| crystal | symmetry | case | theory | total energy per atom referenced to zero strain [meV atom⁻¹] | stress in shear [GPa] |
|---|---|---|---|---|---|
| NbMoCu3Al3 | Pm | +4.5% shear strain between [100] and [010] | PET-MAD-S 1.6 (machine-learned potential) | 10.60 | 5.380 |